First-principles data

When La_Ba in monoclinic BaSrCa₂Cu (No. 10) (1 in 6) is calculated with HSE06 hybrid DFT, the density of states within about 0.4 eV of the Fermi level is 0.876 states/eV per atom.